First-principles data

Within DFT-HSE06, a Ga atom (bonded to 4 O at 1.79 to 1.88 Å; 1.1 Å into the amorphous InGaZnO4 from the interface) in a stack of a-HfO2 on a-InGaZnO4 (remark: one small model of the interface) is found to have an intrinsic-atomic-orbital (IAO) charge of Ga (ground state) of 1.02 e.
A Ga atom (bonded to 4 O at 1.81 to 1.93 Å; 3.2 Å from the defect's centre; 3.6 Å into the amorphous InGaZnO4 from the interface) at an O vacancy (charge +2; 1.3 Å into the amorphous InGaZnO4 from the interface) in a stack of a-SiO2 on a-InGaZnO4 was studied in DFT-HSE06 (remark: one small model of the interface; includes a wider rearrangement of the stack; atoms move off their sites), where its intrinsic-atomic-orbital (IAO) charge of Ga (ground state) equals 1.09 e.